compound, space group, theory, mean atomic volume [A^3/atom]
V2CrFe, C2, r2SCAN, 11.8